Simulation summary

Task: estimate the HSE result for Pt₃PdSi₂ (Cm).
Answer: N(E) within ~0.2 eV of E_F 0.386 states/eV per atom

Q: What does GGA-PBEsol give for Au₂Ag (I4/mmm) (in the Au₂In lattice)?
A: The N(E) within ~0.2 eV of E_F is 0.277 states/eV per atom, the avg. Fermi velocity v_F is 11.86 10⁵ m/s, the Drude ħω_p (rms average over x, y and z) is 7.706 eV, the in-plane Drude plasma frequency is 7.520 eV, the bare c-axis plasma frequency ω_p,c is 8.064 eV and the bulk resistivity × MFP, directional mean is 10.53 10⁻¹⁶ Ω m².